Q: What does r2SCAN+rVV10 give for o-Hf0.5Zr0.5O2 (Pca2₁, polar) (fully relaxed, single Hf16Zr16O64 SQS)?
A: The Born effective charge Z* of Hf (average) is 5.25 e, the Born effective charge Z* of Zr (average) is 5.33 e and the Born effective charge Z* of O (average) is -2.65 e.

Q: What does r2SCAN+rVV10 give for polar orthorhombic (Pca21) HfO2 ((001) film at +1% biaxial strain)?
A: The Born effective charge Z* of Hf (average) is 5.20 e and the Born effective charge Z* of O (average) is -2.60 e.